First-principles data

When a neutral Ni-on-Cu antisite defect (Ni_Cu) (site 2 of 2) in tetragonal Cu3 Ni1 Sc4 [P4/mmm] (32-atom simulation cell) is calculated with DFT-LDA, the average DOS within approximately ±0.4 eV of the Fermi level is 0.812 states/eV per atom.
When a neutral Mo vacancy (V_Mo) (next to 1 S, 2 Se and 3 Te) in a sheet of Mo2 S1 Se1 Te2 (36-atom simulation cell) is calculated with GGA-PBEsol (remark: doubtful: the moment doesn't fit the electron count, so bands are partly filled on this k-mesh), the total spin magnetic moment of the cell is 1 μ_B and the maximum local spin moment is 0.170 μ_B.
We ran r²SCAN on substitutional Sb on the As site (Sb_As) in orthorhombic Al3 As2 Ga1 P2 [Amm2] (substituted fraction x = 1/8) and found that its cell parameter a is 3.962 angstrom, its b is 7.918 angstrom, its unit cell dimension c is 11.20 angstrom, its average distance from the dopant site to its 4 nearest neighbors is 2.585 angstrom and its volume change per atom is 1.633 %.
When substitutional Se on the Te site (Se_Te) (site 3 of 4) in rhombohedral Cd5 Te6 Zn1 [R3] (substituted fraction x = 1/12) is calculated with r²SCAN, the calculated electronic gap between occupied and empty levels is 1.212 eV.
We ran HSEsol on substitutional Ir on the Co site (Ir_Co) (8-fold site) in tetragonal Al2 Co3 Fe1 [P4/mmm] (substituted fraction x = 1/12) and found that its average DOS within approximately ±0.4 eV of the Fermi level is 0.169 states/eV per atom, its spin polarization near the Fermi level is 33.42 %, its total spin magnetic moment of the cell is 22.31 μ_B and its maximum local spin moment is 3.240 μ_B.
When orthorhombic Ca2 O3 V1 [Immm] is calculated with PBEsol+U, the maximum local spin moment is 2.583 μ_B.
We ran vdW-DF2 on a neutral Ag vacancy (site 2 of 2) in LaAu10Ag2 [P-1] (26-atom cell) and found that its average DOS within approximately ±0.4 eV of the Fermi level is 0.295 states/eV per atom.
When a (010)-oriented surface of orthorhombic Cd2 Hg1 S3 [Cmc2₁] (thickness t = 7.2 Å) is calculated with HSE, the surface formation energy is 0.28 J/m^2.
When the (110) surface of Mn2PtPd [Pmmm] (4.4 Å film) is calculated with PBEsol+SOC (remark: not the ground state), the surface formation energy is 1.59 J/m^2.
When orthorhombic Ba1 O6 Sr1 Zr2 [Imm2] is calculated with GGA-PBEsol (remark: doubtful), the direction-averaged hole mass m_h (harmonic mean) is 2.434 m₀.
We ran GGA-PBEsol on rhombohedral Co1 Fe3 Nb1 Zr1 [R3m] (remark: not the ground state) and found that its calculated density is 8.840 g/cm^3, its average nearest-neighbor distance ⟨d_NN⟩ is 2.508 angstrom, its cell parameter a is 4.733 angstrom, its unit cell dimension c is 11.93 angstrom, its average distance between Co and its 6 nearest neighbours is 2.412 angstrom and its average distance between Fe and its 6 nearest neighbours is 2.382 angstrom.
When a (100)-oriented surface of stannite Cu₂CdGeS₄ (thickness t = 5.5 Å) is calculated with PET-OMat-S+D3(BJ) (machine-learned potential), the surface formation energy is 0.98 J/m^2.
Measurements on Mo2 Ru1 Se4 (Chevrel phase, R-3) find a band gap of 1.3 eV. When triclinic Mo2 Ru1 Se4 [P-1] is calculated with r2SCAN+D3(BJ), the calculated max. energy gap near E_F is 0.545 eV and the calculated electronic gap between occupied and empty levels is 0.545 eV.
When orthorhombic Cd1 Cs2 S2 [Ibam] is calculated with r2SCAN+D3(BJ)-ATM, the calculated max. energy gap near E_F is 2.803 eV and the calculated electronic gap between occupied and empty levels is 2.803 eV.
When a (100)-oriented surface of tetragonal ordered ZnS₀.₈Te₀.₂ [I-4] (thickness t = 13.0 Å) is calculated with r2SCAN+D3(BJ), the E_vac − E_VBM is 5.88 eV.
When Ge substituting for Al (site 2 of 3) in FeAl6 [Cmcm] (1 in 24) is calculated with BEEF-vdW, the average DOS within approximately ±0.4 eV of the Fermi level is 0.351 states/eV per atom.
When substitutional Ba on the K site (Ba_K) in hexagonal Ag1 Cu1 K2 Te2 [P-6m2] (substituted fraction x = 1/8) is calculated with HSE, the calculated max. energy gap near E_F is 1.222 eV and the calculated electronic gap between occupied and empty levels is 0.000 eV.
We ran HSE on a sheet of GdSI and found that its E_vac − E_VBM is 7.20 eV.
We ran r2SCAN+rVV10 on a neutral La vacancy in La3CrAlS7 [P63] (24-atom cell, from the pure elements) and found that its defect formation enthalpy ΔH_f is 6.95 eV.
We ran GGA-PBEsol on ZrGe5N8 [I-4] (remark: doubtful: the cell and its end members may not have kept one structure) and found that its ΔH_mix relative to Zr₃N₄ (I-43d) and Ge₃N₄ (I-43d) is 101.5 meV per atom.
We ran GGA-PBEsol on a neutral La vacancy (next to 1 P and 5 Se) in La5PSe4 [I4/mmm] (30-atom cell, from the pure elements) and found that its defect formation enthalpy ΔH_f is 3.04 eV.
When the (001) surface of CaMg4Ag2 [P42/mnm] (11.3 Å film) is calculated with HSE (remark: doubtful: it includes the strain energy of another functional's geometry), the surface formation energy is 0.80 J/m^2.
We ran r²SCAN on cubic Cu16 Rh4 Ta3 Ti1 [P-43m] and found that its calculated energy gap is 0.00 eV.
We ran r²SCAN on tetragonal Al1 Cu1 Pt2 [I4/mmm] and found that its average DOS within approximately ±0.4 eV of the Fermi level is 0.241 states/eV per atom.